## lithium manganese bromide (Li2MnBr4) (space group #65), substitutional Zn impurity at the Li site (ZnLi), site fraction 1/8
r2SCAN results
maximum site-projected spin moment: 4.598 μ_B

## LiCrSe2 (space group R-3m), (11-20) surface, 3.7 Å film
HISS results
maximum site-projected spin moment: 3.219 μ_B

## Gd2O3, (0001) film, about 12 Å thick, with Se for the outermost O
PBEsol results
maximum site-projected spin moment: 6.777 μ_B

## Ca4FeO5 (space group I4/m), (110) surface, 10.4 Å film
r2SCAN results
remark: doubtful: the result may have an error that comes from the set-up or the analysis
maximum site-projected spin moment: 3.465 μ_B

## SmSeO3Cl (space group #62)
PBEsol results
maximum site-projected spin moment: 4.918 μ_B

## EuB3O6 (space group #15)
HSE06 results
maximum site-projected spin moment: 5.963 μ_B

## (010) intermetallic IrCoNiAl3 surface (space group #38), 8.2 Å thick
PBEsol results
maximum site-projected spin moment: 0.000 μ_B

## MoTlOI4 (space group #5), nanosheet, 1 monolayer
HISS results
remark: not the ground state
maximum site-projected spin moment: 0.540 μ_B

## (100) LuVO3 perovskite surface, 11.1 Å thick
PBEsol results
remark: doubtful: the result may have an error that comes from the set-up or the analysis
maximum site-projected spin moment: 1.521 μ_B

## NiS6F2 (space group #12), nanosheet, 2L
rVV10 results
remark: not the ground state
maximum site-projected spin moment: 1.533 μ_B

## VTaO4 (space group C2/m)
mBEEF results
maximum site-projected spin moment: 1.905 μ_B

## hafnium zirconium chromium nitride (Hf2ZrCr2N5) (space group #166)
HISS results
maximum site-projected spin moment: 2.634 μ_B

## (10-10) Tl2MnGeCl6 surface (space group #148), 8.3 Å thick
HISS results
remark: not the ground state
maximum site-projected spin moment: 4.459 μ_B

## jimboite (Mn3B2O6)
MVS results
remark: not the ground state
maximum site-projected spin moment: 4.598 μ_B

## NaMgAsO4 (space group #82), substitutional Mo impurity at the As site (MoAs), site fraction 1/5
Hartree-Fock results
remark: doubtful: the result may have an error that comes from the set-up or the analysis
maximum site-projected spin moment: 0.607 μ_B

## barium nickel fluoride (Ba2NiF6), (0001) thin film, ~9 Å thick, indexed on the ordered crystal's axes
HISS results
maximum site-projected spin moment: 1.794 μ_B

## zircon-type HoVO4
r2SCAN results
maximum site-projected spin moment: 3.933 μ_B

## Pt6Pd6S23Cl (space group #8)
PBE0 results
maximum site-projected spin moment: 0.251 μ_B

## yttrium titanium fluoride (YTiF6) (space group #225), (001) surface, 8.2 Å thick
HSE06 results
maximum site-projected spin moment: 0.725 μ_B

## In2GaSe2S (space group #156), substitutional Br impurity at the Se site (BrSe) (site 2 of 4), site fraction 1/16
HLE17 results
maximum site-projected spin moment: 0.079 μ_B

## magnesium lanthanum vanadium oxide (MgLa2VO6) (space group #148), (11-20) surface, 8.3 Å thick
HISS results
remark: doubtful: the result may have an error that comes from the set-up or the analysis
maximum site-projected spin moment: 0.820 μ_B

## (11-20) Np2NSb surface (space group #166), 6.7 Å thick
PBEsol results
remark: doubtful: the result may have an error that comes from the set-up or the analysis
maximum site-projected spin moment: 2.991 μ_B

## titanium cobalt phosphide (TiCo2P2) (space group #164), (11-20) surface, 3.6 Å thick
PBEsol+SOC results
remark: doubtful: the result may owe much to the strain of another method's geometry
maximum site-projected spin moment: 1.057 μ_B

## titanium vanadium oxide (TiVO4) (space group #51), (110) surface, 7.9 Å thick
HISS results
maximum site-projected spin moment: 1.491 μ_B